First-principles data

Crystal & Symmetry & Theory & Remark & Result \\
\hline
Pd5Sn & R32 & HSE06 & - & near-Fermi-level density of states (DOS, window half-width ≈ 0.2 eV) 0.413 states/eV per atom \\
LiTl2GaF6 (lithium thallium gallium fluoride) & #164 & MS2 & - & calculated energy gap 4.8 eV \\
CsKAg2O4 (cesium potassium silver oxide) & #5 & MS2 & doubtful & electron effective mass 1.79 mₑ \\
AgCuSn intermetallic & #107 & PET-OMAD-S (machine-learned potential) & - & C11 80.60 GPa; C12 91.74 GPa; C13 85.00 GPa; C33 158.5 GPa; C44 24.97 GPa \\
RbNaAuBi intermetallic & #40 & PBEsol & - & Debye temperature (elastic) 102.7 K \\
CaCd2ZnSe4 (calcium cadmium zinc selenide) & #160 & r²SCAN+D3(BJ) & - & lowest zone-center optical phonon frequency (negative if imaginary) 14.46 cm^-1; ε∞ (isotropic average) 5.714; direction-averaged n(0) 2.390 \\
SrAg2Al3 intermetallic & #191 & r2SCAN & - & e-ph resistivity at 300 K (I ∥ ab) 13.09 uOhm cm; c-axis electron-phonon resistivity at 300 K 8.737 uOhm cm; EPC constant λ 0.300; electron mean free path at 300 K 15.69 nm \\
CdGe3I8 & #166 & rVV10 & - & formation energy per atom -0.8 eV per atom \\
MgPb2SnTeS3 & Pm & optB86b-vdW & doubtful: it includes the strain energy of another functional's geometry & formation energy per atom -0.7 eV per atom \\
LaCoNiAs2 (lanthanum cobalt nickel arsenide) & #119 & optB86b-vdW & - & magnetic moment per atom 0.1 μB/atom \\
TiNbCo4Al2 intermetallic & #25 & GAM & doubtful: the average over energy may be far from the value at the Fermi level itself, and can even change the other way & near-Fermi-level density of states (DOS, window half-width ≈ 0.2 eV) 1.020 states/eV per atom \\
In2AlBN4 & #38 & r2SCAN & - & D_calc 5.846 g cm⁻³; mean nearest-neighbour distance 1.805 Å; unit cell dimension a 3.181 Å; b-axis length 6.239 Å; c 9.259 Å; average N-site bond length (first coordination sphere) 1.839 Å \\